Calculated properties

Q: What does r2SCAN+U give for CrSmO₃ (#62)?
A: The average Bader volume of Sm is 14.5 Å³, the average Bader volume of Cr is 7.4 Å³ and the average Bader volume of O is 11.6 Å³.

Task: estimate the r2SCAN result for GaNi₁₄V (#123).
Answer: magnetic moment 0.41 μ_B/atom

Q: What does r2SCAN give for AgPt₃Y₂Si₄ (#115)?
A: The color coordinate L* is 70, the color coordinate a* is 8, the CIE b* is 2 and the chroma C* is 8.

Task: estimate the r2SCAN shifted to the HSE06 gap result for Mg₃EuSiN₄ (#88).
Answer: computed optical absorption onset relative to Eg 0.13 eV, lowest photon energy with direct absorption coefficient α_dir ≥ 10 μm⁻¹ 2.37 eV, direct-transition absorption coefficient α(589 nm) 0.00 per μm and theoretical maximum power conversion efficiency of a 0.5 μm thick solar cell from direct absorption 16.5 %

Task: estimate the HSE06 result for Ru₂Mn₂Cu₃CaO₁₂ (#12).
Answer: largest unsigned sphere-projected magnetic moment among manganese sites 3.32 Bohr magnetons, largest unsigned sphere-projected magnetic moment among ruthenium sites 1.44 Bohr magnetons and largest unsigned sphere-projected magnetic moment among copper sites 0.70 Bohr magnetons

Q: What does r2SCAN+rVV10 give for AgH₄Te (#12)?
A: The mh* along b is 0.19 mₑ, the effective mass of holes in the a direction is 0.57 mₑ and the hole effective mass perpendicular to the ab plane is 8.5 mₑ.

Task: estimate the r2SCAN result for IrHf₆Se₂ (#189).
Answer: R at λ = 450 nm 54 %, R at λ = 550 nm 55 %, R at λ = 633 nm 62 % and R at λ = 650 nm 62 %

Task: estimate the r2SCAN result for Rb₂IClF₆ (#1).
Answer: energy offset between the first and second valence bands 0.02 eV

Q: What does r2SCAN give for AgPd₄La₂Sb₃ (#115)?
A: The avg. Im ε_inter for λ from 800 to 2500 nm is 28.

Q: What does r2SCAN+rVV10 give for La4As2TeSe (P2/m)?
A: The color coordinate L* is 58, the color coordinate a* is -8, the CIE b* is -3 and the chroma C* is 9.

Task: estimate the r2SCAN result for GaPtBa (#198).
Answer: real permittivity ε′ at 633 nm 7.9 and imaginary permittivity ε″ at 633 nm 11

Q: What does r2SCAN give for ZnSr₂SbO₆ (#87)?
A: The mass density is 6.00 g/cm^3.

Q: What does r2SCAN give for the 99Ru Mössbauer spectrum of Ru₄LaGe₆ (#121)?
A: The δIS (Ru, rel. to Ru metal) is -0.36 mm/s, the Ru Mössbauer quadrupole coupling constant e²qQ is 0.40 mm/s, the principal EFG component Vzz at the Ru site is 5.16 ×10²¹ V/m² and the Ru-site field-gradient asymmetry parameter is 0.87.

Q: What does HSE06 give for K2TeI2Cl4 (I4/m)?
A: The computed band gap is 2.45 eV.

Q: What does r2SCAN give for Li4Yb3Ge2N6 (C2/m)?
A: The occupation n_5d per Yb atom is 1.1, the normalized first moment of the occupied Yb 5d projected density of states about EF is -4.90 eV, the occupation n_4f per Yb atom is 13.8, the normalized first moment of the occupied Yb 4f projected density of states about EF is -0.27 eV, the occupation n_4s per Ge atom is 0.6 and the normalized first moment of the occupied Ge 4s projected density of states about EF is -9.22 eV.

Task: estimate the r2SCAN result for Ba2Pd4GeAs3 (P-4m2).
Answer: formation energy per atom -0.80 eV atom⁻¹

Task: estimate the r2SCAN shifted to the HSE06 gap result for CaAs₂O₆ (#15).
Answer: lowest photon energy with direct absorption coefficient α_dir ≥ 1 μm⁻¹ 5.09 eV, computed optical absorption onset relative to Eg 0.20 eV, lowest photon energy with direct absorption coefficient α_dir ≥ 10 μm⁻¹ 6.33 eV, direct-transition absorption coefficient α(589 nm) 0.00 per μm and theoretical maximum power conversion efficiency of a 0.5 μm thick solar cell from direct absorption 0.0 %

Q: What does r2SCAN give for Rh₃CoSc₄ (#123)?
A: The 3d-projected local density of states at the Fermi level per eV per scandium atom is 0.22, the 3d-projected local density of states at the Fermi level per eV per cobalt atom is 0.18 and the 4d-projected local density of states at the Fermi level per eV per rhodium atom is 0.19.

Task: estimate the r2SCAN result for Co8RuS8 (Fm-3m).
Answer: largest sphere-integrated spin magnetic moment 0.63 Bohr magnetons and stabilization energy of the best altermagnetic state over the best competing magnetic state -7.4 meV per magnetic atom

Task: estimate the r2SCAN result for Ti2Mo5 (R-3m).
Answer: color coordinate L* 83, color coordinate a* 0.00, CIE b* 3 and chroma C* 3

Task: estimate the r2SCAN+rVV10 result for SnBaAsO (#186).
Answer: 5d-projected local density of states at the Fermi level per eV per barium atom 0.097, 5s-projected local density of states at the Fermi level per eV per tin atom 0.22, 5p-projected local density of states at the Fermi level per eV per tin atom 0.27, 4s-projected local density of states at the Fermi level per eV per arsenic atom 0.10, 4p-projected local density of states at the Fermi level per eV per arsenic atom 0.36 and 2p-projected local density of states at the Fermi level per eV per oxygen atom 0.054

Task: estimate the r2SCAN result for CuCo3Pd2Se8 (R3m).
Answer: volume-normalized absorption cross section of a small nanosphere in water (400–700 nm) 16 μm²/μm³ and volume-normalized absorption cross section of a small nanosphere in water (700–1350 nm) 5.4 μm²/μm³

Q: What does r2SCAN give for In₈Ca (#139)?
A: The unscreened free-carrier plasma energy ħω_p is 5.85 eV, the lowest principal unscreened plasma frequency is 5.73 eV, the ħω of the lowest plasmon is 11.11 eV, the −ε1/ε2 at 633 nm is 1.7, the solar absorptivity of the opaque material is 15 % and the luminous transmittance of a 10 nm thick film is 13 %.

Q: What does r2SCAN give for Ag₂Ca₂Sr (#139)?
A: The plasma frequency is 3.72 eV, the rms electron group velocity at EF is 5.23 ×10⁵ m/s, the ρ0λ product is 19.5 ×10⁻¹⁶ Ω m², the lowest free-carrier plasma energy is 3.51 eV, the plasma frequency along the direction where it is highest is 4.11 eV and the ρ × λ (best axis) is 17.1 ×10⁻¹⁶ Ω m².

Task: estimate the r2SCAN result for AuAgMg₆ (#187).
Answer: R at λ = 450 nm 72 %, R at λ = 550 nm 76 %, R at λ = 633 nm 83 % and R at λ = 650 nm 83 %

Q: What does r2SCAN give for PdCoSr₂As₄ (#38)?
A: The magnetic moment is 0.00 μ_B/atom.

Task: estimate the r2SCAN+rVV10 result for MoSe₄Cl (#2).
Answer: energy offset between the first and second valence bands 0.28 eV

Task: estimate the r2SCAN result for Ho5YN6 (C2/m).
Answer: principal EFG component Vzz at the Y site 0.057 ×10²¹ V/m² and Y-site field-gradient asymmetry parameter 0.50

Q: What does HSE06 give for HfCd₂Na₃O₆ (#12)?
A: The computed min. direct gap is 0.33 eV.

Task: estimate the r2SCAN+U shifted to the HSE06 gap result for PbV₂P₄O₁₄ (#2).
Answer: refractive index at 589 nm for light polarized at 41° to b 1.75, refractive index at 589 nm in a direction 51° from the a axis 1.79 and refractive index at 589 nm at 43° to the c axis 1.82

Q: What does r2SCAN+rVV10 give for MnRb₂P₂S₆ (#14)?
A: The pressure derivative of the band gap is -67.6 meV/GPa, the computed band gap volume deformation potential is 1.40 eV, the computed direct band gap deformation potential ∂Eg,dir/∂ln V is 1.15 eV, the relative change in magnetic moment per unit volumetric strain, (dM/M)/(dV/V) is 0.03 and the hydrostatic bulk modulus is 20.8 GPa.

Task: estimate the r2SCAN result for La4Ga2O9 (P21/c).
Answer: me* at 2° from a 0.56 mₑ, electron m* (∥ b) 0.57 mₑ and effective electron mass at 2° to the ab-plane normal 0.58 mₑ